{"formula": "Sr7Ru8O24", "sg": "P4/mmm", "xc": "r²SCAN", "theoretical band gap [eV]": 0.00}
{"formula": "Ti₅Mn₂Pd₃", "sg": "R-3m", "xc": "r²SCAN", "theoretical band gap [eV]": 0.00}
{"formula": "GdCu₃O₃", "sg": "P-4", "xc": "r²SCAN", "theoretical band gap [eV]": 0.85}
{"formula": "FrFe₂Cl₇", "sg": "C2/c", "xc": "r2SCAN+U", "theoretical band gap [eV]": 2.69}
{"formula": "Rb₃ZnSbSe", "sg": "R3m", "xc": "HSE", "theoretical band gap [eV]": 1.39}
{"formula": "Li₄Hg₂O₃", "sg": "P4/mmm", "xc": "HSE", "theoretical band gap [eV]": 1.32}
{"formula": "Ba₂Mn₂O₅", "sg": "Ama2", "xc": "HSE", "theoretical band gap [eV]": 3.13}
{"formula": "Cr₂NbO₆", "sg": "P2/c", "xc": "r2SCAN+U", "theoretical band gap [eV]": 0.00}
{"formula": "CrMoO₃", "sg": "R-3", "xc": "HSE", "theoretical band gap [eV]": 2.55}
{"formula": "ZnFeOCl3", "sg": "Pmmn", "xc": "r2SCAN+U+rVV10", "theoretical band gap [eV]": 2.24}
{"formula": "La₃InO₆", "sg": "R-3", "xc": "HSE", "theoretical band gap [eV]": 4.97}
{"formula": "CuMgZnInSe₄", "sg": "I-4", "xc": "DD-r2SCANH with spin-orbit coupling", "theoretical band gap [eV]": 1.83}
{"formula": "AgZn₂InTe₄", "sg": "I-4", "xc": "r2SCAN+rVV10", "theoretical band gap [eV]": 0.89}
{"formula": "In₃WO₆", "sg": "R-3", "xc": "r2SCAN+U", "theoretical band gap [eV]": 0.30}
{"formula": "Ba₂CuCoN₂", "sg": "P2₁/c", "xc": "r²SCAN", "theoretical band gap [eV]": 0.13}
{"formula": "Rb₆As₂TeSe₃S₄", "sg": "Cm", "xc": "GW (G0W0 from r2SCAN)", "theoretical band gap [eV]": 3.46}